hybrid DFT (HSE06) run on Cs4AuBr3 in Cmmm finished: computed bandgap = 4.0 eV
DFT-PBEsol run on tetragonal GeS2 in I-42d, no. 122, ε_[110] = -2.4%, uniaxial finished: computed bandgap = 2.3 eV; vs experiment: unstrained GeS2 (phase not stated): band gap 3.4 eV